r2SCAN meta-GGA gives Pt₂Cu₃Zn (Cmmm, No. 65) a bare plasma frequency ω_pl of 6.08 eV, a root-mean-square Fermi velocity of 7.91 ×10⁵ m/s, a product of electrical resistivity ρ and carrier mean free path λ of 11.2 ×10⁻¹⁶ Ω m², a min. plasma freq. of 5.81 eV, a max. plasma freq. of 6.43 eV and a resistivity–mean free path product along the best axis of 9.83 ×10⁻¹⁶ Ω m².

r2SCAN meta-GGA predicts that CrRh2Pt3 (Fddd) has a volume per atom of 14.5 A^3/atom.

r2SCAN meta-GGA predicts that La₄CTe (C2/c, No. 15) has a mean Bader atomic volume of lanthanum of 31.1 Å^3, a mean Bader atomic volume of carbon of 18.7 Å^3 and a mean Bader atomic volume of tellurium of 44.2 Å^3.

r2SCAN meta-GGA predicts that TiCoRhAl (F4̄3m, No. 216) has an electron occupation of the 3d subshell per titanium atom of 2.8, an occupied Ti 3d band center relative to the Fermi level of -2.65 eV, an electron occupation of the 3d subshell per cobalt atom of 7.9, an occupied Co 3d band center relative to the Fermi level of -2.32 eV, an electron occupation of the 4d subshell per rhodium atom of 8.4 and an occupied Rh 4d band center relative to the Fermi level of -3.52 eV.

r2SCAN meta-GGA gives Rb₃NbF₇ (Cm, No. 8) an electron occupation of the 4p subshell per rubidium atom of 6.0, a centre of gravity of the occupied Rb 4p states with respect to the top of the valence band of -11.98 eV, an electron occupation of the 4d subshell per niobium atom of 2.5, a centre of gravity of the occupied Nb 4d states with respect to the top of the valence band of -5.57 eV, an electron occupation of the 2p subshell per fluorine atom of 5.6 and a centre of gravity of the occupied F 2p states with respect to the top of the valence band of -6.26 eV.

r2SCAN meta-GGA predicts that Sc₄CoNi₂Ir (R3̄m, No. 166) has an elastic constant C11 of 209 GPa, an elastic constant C12 of 78.7 GPa, an elastic constant C13 of 75.2 GPa, an elastic constant C33 of 209 GPa, an elastic constant C44 of 62.8 GPa and an elastic constant C14 of -3.1 GPa.

r2SCAN meta-GGA predicts that K₂AlH₄F (P4/mmm, No. 123) has a mean net atomic charge of K from Bader analysis of 0.84 e, a mean net atomic charge of Al from Bader analysis of 2.44 e, a mean net atomic charge of H from Bader analysis of -0.79 e and a mean net atomic charge of F from Bader analysis of -0.96 e.

r2SCAN meta-GGA gives YMgIn₂ (P4/mmm, No. 123) a shear modulus μ of 44.5 GPa, an elastic modulus (E) of 107 GPa, a Poisson ratio of 0.20, a ρ of 5.94 g/cm3, a bulk modulus of 59.0 GPa and an A^U of 0.09.

r2SCAN meta-GGA gives Hf₂Ir₂Au (P4/mbm, No. 127) a formation energy from the elements of -0.81 eV atom⁻¹.

r2SCAN meta-GGA predicts that La₃CoCu (P1̄, No. 2) has an electron occupation of the 3d subshell per copper atom of 9.7 and an occupied Cu 3d band center relative to the Fermi level of -3.31 eV.

r2SCAN meta-GGA gives HfCoRhAl (F4̄3m, No. 216) a N_5d(E_F) of Hf in states/(eV·Hf atom) of 0.30, a N_3d(E_F) of Co in states/(eV·Co atom) of 0.22, a N_4d(E_F) of Rh in states/(eV·Rh atom) of 0.27 and a N_3p(E_F) of Al in states/(eV·Al atom) of 0.21.

r2SCAN+rVV10 gives Ca2BrCl3 (C2/m) a distance between the nearest calcium and chlorine atoms of 2.73 Å and a distance between the nearest calcium and bromine atoms of 2.88 Å.